Calculated properties

monoclinic hafnium oxide (space group P2₁/c), barium-copper pair (Ba_Hf–Cuᵢ), in its lowest form at each charge; DD-r2SCAN (remark: not checked against measurements); relaxation volume for q = -1, E_F at the VBM 23.0 Å³; relaxation volume (charge state -1, electron reservoir at the CBM) 21.7 Å³; sensitivity of the defect formation energy to biaxial tensile strain in the (001) plane, charge state -1, electron chemical potential at the VBM -534 meV/%; formation energy strain slope, uniaxial tension ∥ [100], q = -1, E_F − E_VBM = 0 -195 meV/%
alpha-alumina (space group R-3c), zinc-zirconium pair (Zn_Al–Zr_Al), in its lowest form at each charge; HSEsol (remark: not checked against measurements); relaxation volume for q = +1, E_F at the VBM 15.4 Å³; relaxation volume (charge state +1, electron reservoir at the CBM) 23.3 Å³